At the HSE06 hybrid DFT level, In$_{5}$Ga$_{2}$As$_{3}$Sb$_{4}$ (#8) shows a calculated ε(lowest unoccupied) − ε(highest occupied) of 0.027 eV.
At the r2SCAN+D3(BJ)-ATM level, a neutral S-site vacancy (V$_{\mathrm{S}}$) (site 1 of 2) in titanium(IV) sulfide (#87) (36-atom host supercell) (remark: doubtful: the moment doesn't fit the electron count, so bands are partly filled on this k-mesh) shows a calculated maximum gap around the Fermi energy of 0.496 eV and a calculated ε(lowest unoccupied) − ε(highest occupied) of 0.000 eV. In experiments on undoped TiS2 (C6, P-3m1), the optical gap is 0.7 eV (298 K, Ti1+xS2, x near 0).
At the DFT (PBEsol) level, Bi substituting for Nb (next to 2 C and 4 N) in Ta2Nb2CN3 (Cm) (25% Bi) shows a DOS within ~0.4 eV of E$_{F}$ of 0.349 states/eV per atom.
At the DFT-LDA level, Pb4Cd3TeS2Se4 (Cm) (remark: doubtful: it includes the strain energy of another functional's geometry) shows a ΔH$_{f}$ of -0.46 eV per atom.
At the vdW-DF-cx level, the NiGeO$_{3}$ (0001) surface (#148) (film thickness 13.6 Å) shows a maximum local spin moment of 1.573 Bohr magnetons.
According to r2SCAN+SOC, BaCuAs (I41md) (remark: doubtful: it includes the strain energy of another functional's geometry) has a ΔH$_{f}$ of -0.86 eV per atom.
At the HSE06 hybrid DFT level, NaLaSe$_{2}$ (sodium lanthanum selenide) (#166) shows a mean atomic volume of 28.6 Å³/atom.
At the r2SCAN+SOC level, Hf2Nb2WC5 (R3m) shows a DOS within ~0.4 eV of E$_{F}$ of 0.273 states/eV per atom.